| crystal | space group | functional | result | lab value |
|---|---|---|---|---|
| triclinic Ga2Si4O11 | P-1, #2 | r2SCAN+rVV10 | ρ 3.13 g/cm3; energy above the convex hull of competing phases 84 meV atom⁻¹; cohesion energy 6.04 eV atom⁻¹ | - |
| orthorhombic Tl7V2O2Cl9 | Pmmm, #47 | r2SCAN+U+rVV10 | ρ 6.69 g/cm3; energy above the convex hull of competing phases 90 meV atom⁻¹; D(EF) 0.07 per eV per atom | - |
| hexagonal RbHgSb | P-6m2, #187 | HSEsol | ρ 6.19 g/cm3; energy above the convex hull of competing phases 7 meV atom⁻¹ | - |
| NaAlGe | P4/nmm | r2SCAN meta-GGA | ρ 3.22 g/cm3; cohesion energy 3.11 eV atom⁻¹; D(EF) 0.10 per eV per atom | - |
| orthorhombic CaMn2Br6 | Pnnm, #58 | r2SCAN+U+rVV10 | ρ 4.13 g/cm3; energy above the convex hull of competing phases 39 meV atom⁻¹ | - |
| tetragonal HfSiTe (hafnium silicon telluride) | P4/nmm, #129 | HSE06+D3 | ρ 9.16 g/cm3 | density 8.47 g/cm³ (calculated from lattice parameters) |
| LaEu2Pd4As4 | Pmmm | r2SCAN meta-GGA | ρ 8.41 g/cm3; energy above the convex hull of competing phases 13 meV atom⁻¹; cohesion energy 4.38 eV atom⁻¹; D(EF) 0.44 per eV per atom | - |
| trigonal La2SbI2 | P-3m1, #164 | r2SCAN meta-GGA | ρ 5.29 g/cm3; energy above the convex hull of competing phases -55 meV atom⁻¹; cohesion energy 4.25 eV atom⁻¹; D(EF) 0.38 per eV per atom | - |
| rhombohedral ZnNi3O6 | R3, #146 | r2SCAN+U | ρ 6.08 g/cm3; energy above the convex hull of competing phases 68 meV atom⁻¹ | - |
| LuZrTaO6 | Pmn21 | r2SCAN meta-GGA | ρ 8.66 g/cm3; energy above the convex hull of competing phases 83 meV atom⁻¹; cohesion energy 7.41 eV atom⁻¹ | - |
| tetragonal MgBe2N2 | I4/mcm, #140 | r2SCAN+rVV10 | ρ 2.04 g/cm3; energy above the convex hull of competing phases 436 meV atom⁻¹; cohesion energy 4.66 eV atom⁻¹ | - |
| LiNiF4 | I41md | r2SCAN+U | ρ 3.85 g/cm3 | - |